Simulation summary

Cd3Hg2S3Se2 (R3m), (11-20) surface, 6.4 Å film
functional: r2SCAN+D3(BJ)-ATM
remark: doubtful: it includes the strain energy of another functional's geometry
surface formation energy: 0.4 J m⁻²

W2MoGe2Si4(100) surface (Fmm2, #42), 4.6 Å thick layer
functional: PBEsol
surface formation energy: 2.2 J m⁻²

Ni2AuSn(001) surface (Cmcm, #63), 6.5 Å thick layer
functional: PET-OMat-S (machine-learned potential)
surface formation energy: 1.0 J m⁻²

MoAlB MAB phase(001) surface, 7.7 Å thick layer
functional: PBEsol
surface formation energy: 3.1 J m⁻²

MgZnO2 (R-3m), (11-20) surface, 4.6 Å film
functional: PBEsol
remark: doubtful: it includes the strain energy of another functional's geometry
surface formation energy: 2.3 J m⁻²

Zn4S2SeTe (Cm), (010) surface, 6.1 Å film
functional: PET-MAD-S 1.6+D3(BJ) (machine-learned potential)
surface formation energy: 0.6 J m⁻²

thallium bismuth selenide(11-20) surface (R-3m, #166), 6.5 Å thick layer
functional: MACE-MPA-0 (machine-learned potential)
surface formation energy: 0.4 J m⁻²

BaCdSbF(100) surface (P4/nmm, #129), 9.3 Å thick layer
functional: PBE
surface formation energy: 0.5 J m⁻²

ordered Zn0.5Cd0.5Te(110) surface (I-42d, #122), 4.5 Å thick layer
functional: PBEsol
surface formation energy: 0.3 J m⁻²

Mg2AsCl(11-20) surface (R3m, #160), 8.7 Å thick layer
functional: LAK
remark: doubtful: it includes the strain energy of another functional's geometry
surface formation energy: 0.4 J m⁻²

WZ aluminum arsenide(10-10) surface, 10.4 Å thick layer
functional: WC
remark: doubtful: it includes the strain energy of another functional's geometry
surface formation energy: 0.7 J m⁻²

NaAuPb(110) surface (Fmmm, #69), 7.3 Å thick layer
functional: optB88-vdW
remark: doubtful: it includes the strain energy of another functional's geometry
surface formation energy: 0.5 J m⁻²

VPtNi (Imm2), (010) surface, 5.5 Å film
functional: PBE
surface formation energy: 2.8 J m⁻²

rock-salt ZrN (Fm-3m), (110) surface, 6.4 Å film
functional: PBE
remark: doubtful: it includes the strain energy of another functional's geometry
surface formation energy: 2.6 J m⁻²

ordered In0.5Al0.5N(11-20) surface (R-3m, #166), 7.7 Å thick layer
functional: PET-OMAD-S (machine-learned potential)
surface formation energy: 2.0 J m⁻²

fluorite-type CoSi2 (Fm-3m), (111) surface, 6.2 Å film
functional: PBE
surface formation energy: 1.4 J m⁻²